First-principles data

## HCOOH adsorbed on Ru(10-15) precovered with 0.6 cymene per nm², 1.69 nm² cell, cymene: p-cymene
rev-vdW-DF2 results
remark: an adsorbed state may be short-lived; the search may have missed a lower arrangement of the layer
shortest O–Ru bond length between adsorbate and surface: 2.03 angstrom
shortest C–Ru bond length between adsorbate and surface: 2.14 angstrom
d_max(O-C) within the adsorbate: 1.45 angstrom
length of the C–H bond in the adsorbed state: 1.10 angstrom
length of the O–H bond in the adsorbed state: 0.98 angstrom